First-principles data

Pd2Si in P-62m, iridium diffusing interstitially
functional: r2SCAN
QTAIM (Bader) net atomic charge of Ir at the saddle point: -0.95 e
magnetic moment of Ir at the transition state: 0 Bohr magnetons
relaxation volume ΔV_rel at the transition state: 26.9 Å3
closest Ir-Si contact in the saddle-point configuration: 2.29 Å
closest Ir-Pd contact in the saddle-point configuration: 2.63 Å

low-density a-SiO2 with one extra Ir atom, charge +2, mean over cells' lowest sites
functional: r2SCAN
remark: the glass is a bond-switching model
net atomic charge of Ir from Bader analysis: 1.08 e
total magnetisation: 1 Bohr magnetons

TiAl3 in I4/mmm, Ir migration by the vacancy mechanism, starting from Ir on Al's site and a vacancy of Al, whose lowest pair has Ir moved to Ti's site
functional: r2SCAN
Q_Bader(Ir), lowest-energy state: -3.47 e
magnetic moment of the iridium atom in the minimum-energy configuration: 0 Bohr magnetons
relaxation volume Ω_rel of the lowest-energy state: -7.5 Å3
minimum Ir-Al distance in the ground state: 2.55 Å
minimum Ir-Ti distance in the ground state: 2.72 Å

interstitial Ir in amorphous AlN, charge +1, mean over cells
functional: r2SCAN
remark: a learned potential made the glass
Bader net charge q_B of Ir at the initial site of the migration path: -0.39 e
net magnetic moment (spin) before the hop: 0.7 Bohr magnetons
nearest-neighbor distance of Ir in the initial state of migration: 2.00 Å
strain energy of the amorphous host at the initial state of the hop: 2.79 eV